Calculated properties

Q: What does transition-state theory on rev-vdW-DF2//r²SCAN+rVV10 give for bis(ethylcyclopentadienyl)ruthenium adsorbed on a full inhibitor layer of (dimethylamino)dimethyl(3,3,3-trifluoropropyl)silane (bound by SiMe2(C2H4CF3)(NMe2) + H* → SiC5H10F3* + C2H7N; 2.1 per nm²), less one molecule per cell, on amorphous SiO2 with 4.1 OH per nm² (1.45 nm² cell) (remark: not checked against measurements; one patch of a glass that a learned potential made; the slab has a lower form; with estimated vibrations)?
A: The Arrhenius parameter E_a of molecular desorption at 250 °C is 0.93 eV, the common logarithm of k_des in s⁻¹ for the molecularly adsorbed species leaving intact at 150 °C is 7.2, the common logarithm of k_des in s⁻¹ for the molecularly adsorbed species leaving intact at 250 °C is 9.3 and the common logarithm of k_des in s⁻¹ for the molecularly adsorbed species leaving intact at 350 °C is 10.7.

Q: What does r²SCAN+rVV10 give for Mo(CO)6 adsorbed on a full inhibitor layer of (dimethylamino)dimethyl(octyl)silane (bound by SiMe2(nOct)(NMe2) → SiC12H28N* + ½ H2; 1.1 per nm²), less one molecule per cell, on clean TiN(100) (1.78 nm² cell) (remark: not checked against measurements; its electronic state is in doubt)?
A: The adsorption energy for molecular (undissociated) adsorption, negative if favourable is -1.83 eV.

Q: What does HSE06-D3(BJ)//r²SCAN+rVV10 give for the reaction [C4H9S]* + GaMe3 → Me* + [C4H9S]GaMe2 (GaMe3 = trimethylgallium) at a full inhibitor layer of butanethiol (bound by BuSH + OH* → C4H9S* + H2O; 3.3 per nm²), less one molecule per cell, on amorphous HfO2 with 6.7 OH/nm² (1.19 nm² cell) (remark: not checked against measurements; one patch of a glass that a learned potential made)?
A: The energy of the separated products relative to the separated reactants is 2.03 eV.

Q: What does r²SCAN+rVV10 give for the reaction WOCl4 → WOCl3* + Cl* at a full inhibitor layer of aniline (bound by aniline → C6H6N* + ½ H2; 2.7 per nm²), less one molecule per cell, on bare W(110) slab (1.48 nm² cell) (remark: an unconfirmed saddle)?
A: The transition-state W-Cl distance of the reacting pairs, shorter of the two is 2.55 angstrom and the reacting W-Cl distance at the transition state (longer of two) is 2.72 angstrom.

Q: What does RPBE//r²SCAN+rVV10 give for the reaction Ru(tmm)(CO)3 → Ru(tmm)(CO)2* + CO* (Ru(tmm)(CO)3 = tricarbonyl(trimethylenemethane)ruthenium) on H-terminated Ru(0001) with one H atom in every fcc hollow (1.01 nm² cell) (remark: r2SCAN+rVV10 missed its lab check on barriers)?
A: The activation energy from the adsorbed state is 2.03 eV and the transition-state level, with the zero of energy at the separated reactants is 2.32 eV.